- barium zinc vanadium oxide BaZnVO₄ in I4mm: LDA ΔHf -2.30 eV atom⁻¹
- intermetallic In₁₀GaSn in C2: LDA (remark: doubtful: it includes the strain energy of another functional's geometry) ΔHf 0.07 eV atom⁻¹
- TiZr2Ta5Si4 in Cmm2: r2SCAN ΔHf -0.66 eV atom⁻¹
- TaSbO₅ in Pm: SevenNet-l3i5 (machine-learned potential) (remark: doubtful) ΔHf -2.02 eV atom⁻¹
- cobalt iridium silicide CoIr₂Si₆ in I4/mmm: PW91 (remark: doubtful: it includes the strain energy of another functional's geometry) ΔHf -0.43 eV atom⁻¹
- intermetallic CoAg₂Al₃ in P3m1: MACE-MPA-0 (machine-learned potential) ΔHf -0.13 eV atom⁻¹
- ordered Cd₀.₂₅Zn₀.₇₅O in Cm: PBE (remark: doubtful: it includes the strain energy of another functional's geometry) ΔHf -1.28 eV atom⁻¹
- BaSnO₂F₂ in R3m: PBE ΔHf -2.33 eV atom⁻¹